First-principles data

SrSb3Te6 (#11) / r2SCAN+rVV10 / ρλ along the worst axis: 214 ×10⁻¹⁶ Ω m²
ordered Ba0.5Ca0.5Al2 (#164) / r2SCAN / ρλ along the worst axis: 24.4 ×10⁻¹⁶ Ω m²
Sc2W4Si5 (#72) / r2SCAN / ρλ along the worst axis: 38.7 ×10⁻¹⁶ Ω m²
CaY3As4 (#13) / r2SCAN+rVV10 / ρλ along the worst axis: 40.9 ×10⁻¹⁶ Ω m²
Ta4InAlC2 (#187) / r2SCAN / ρλ along the worst axis: 41.4 ×10⁻¹⁶ Ω m²
MnCu4Au (#65) / r2SCAN / ρλ along the worst axis: 12.8 ×10⁻¹⁶ Ω m²
Sc2FePd (#123) / r2SCAN / ρλ along the worst axis: 14.1 ×10⁻¹⁶ Ω m² / spin polarization of the current: 43 %
Sr2ZrIrO6 (#87) / r2SCAN / ρλ along the worst axis: 34.3 ×10⁻¹⁶ Ω m² / spin polarization of the current: -100 %
Mo2CoB2 (#71) / r2SCAN / ρλ along the worst axis: 13.9 ×10⁻¹⁶ Ω m²
PuMn2Si2 (#139) / r2SCAN / ρλ along the worst axis: 55.7 ×10⁻¹⁶ Ω m²
La5Al4 (#12) / r2SCAN / ρλ along the worst axis: 34.6 ×10⁻¹⁶ Ω m²
ZnAl5 (#8) / r2SCAN / ρλ along the worst axis: 6.48 ×10⁻¹⁶ Ω m²
LaRh2As2 (#139) / r2SCAN / ρλ along the worst axis: 12.9 ×10⁻¹⁶ Ω m²
Ba2Pt4CuSb3 (#115) / r2SCAN / ρλ along the worst axis: 34.2 ×10⁻¹⁶ Ω m²
Sr5Ag2N (#69) / r2SCAN+rVV10 / ρλ along the worst axis: 35.3 ×10⁻¹⁶ Ω m²
NiPd6Pt2 (#12) / r2SCAN / ρλ along the worst axis: 10.5 ×10⁻¹⁶ Ω m² / spin polarization of the current: 19 %